crystal, space group, method, shear modulus G [GPa], Young's modulus of elasticity [GPa], Poisson's coefficient ν, D_calc [g/cm³], bulk modulus of elasticity [GPa], universal anisotropy index A^U
YRh₂GeSi, "I4mm, no. 107", r²SCAN, 84.0, 213, 0.27, 7.82, 154, 0.20